We ran hybrid DFT (HSE06) on the point defect La_Zr in polar orthorhombic ZrO2 (with the pure elements as reservoirs) (remark: a hybrid suits this metal reservoir poorly; not checked against measurements) and found that its formation energy with Fermi level in mid gap is 1.65 eV, its most stable charge with Fermi level in mid gap is -1 e, its formation energy with Fermi level at valence band top (charge +1) is 2.45 eV and its formation energy with Fermi level at valence band top (charge -1) is 4.41 eV.
When the point defect Ga_Al in cubic AlP (with the pure elements as reservoirs) is calculated with r2SCAN with HSE06 band edges (remark: not checked against measurements), the formation energy with Fermi level in mid gap is 0.47 eV and the most stable charge with Fermi level in mid gap is 0.00 e.
When the point defect Ge_Se in wurtzite CdSe (with the pure elements as reservoirs) is calculated with rev-vdW-DF2 with HSE06 band edges (remark: not checked against measurements), the formation energy with Fermi level in mid gap is 3.33 eV and the most stable charge with Fermi level in mid gap is 2 e.
We ran hybrid DFT (HSE06) on the point defect W_Si in 4H-SiC (on the 2a site with 4 C neighbours at a mean 1.88 Å, with the pure elements as reservoirs) (remark: a hybrid suits this metal reservoir poorly; not checked against measurements) and found that its formation energy with Fermi level in mid gap is 4.49 eV, its most stable charge with Fermi level in mid gap is 1 e, its formation energy with Fermi level at valence band top (charge +2) is 1.89 eV, its formation energy with Fermi level at valence band top (charge +1) is 2.92 eV, its formation energy with Fermi level at valence band top (charge 0) is 4.61 eV and its formation energy with Fermi level at valence band top (charge -1) is 7.73 eV.
We ran rev-vdW-DF2 with HSE06 band edges on the point defect Ru_In in ordered In0.75Al0.25As (space group P-43m, No. 215) (an ordered alloy, with the pure elements as reservoirs) (remark: not checked against measurements) and found that its formation energy with Fermi level in mid gap is 1.83 eV and its most stable charge with Fermi level in mid gap is 1 e.
We ran r2SCAN with HSE06 band edges on the point defect C_Ge in ordered Ge0.25Si0.75 (space group P-4m2, No. 115) (an ordered alloy, with the pure elements as reservoirs) (remark: not checked against measurements) and found that its formation energy with Fermi level in mid gap is 1.53 eV and its most stable charge with Fermi level in mid gap is 0.00 e.
We ran hybrid DFT (HSE06) on the point defect As_Zr in ordered Hf0.5Zr0.5O2 (space group P21, No. 4) (an ordered alloy, with the pure elements as reservoirs) (remark: a hybrid suits this metal reservoir poorly; not checked against measurements) and found that its formation energy with Fermi level in mid gap is 8.16 eV, its most stable charge with Fermi level in mid gap is -1 e, its formation energy with Fermi level at valence band top (charge +1) is 5.95 eV and its formation energy with Fermi level at valence band top (charge -1) is 11.03 eV.
When the point defect In_Ga in β-Ga2O3 (space group C2/m, No. 12) (on the 4i site with 6 O neighbours at a mean 2.00 Å, with the pure elements as reservoirs) is calculated with rev-vdW-DF2 with HSE06 band edges (remark: not checked against measurements), the formation energy with Fermi level in mid gap is 1.16 eV and the most stable charge with Fermi level in mid gap is 0.00 e.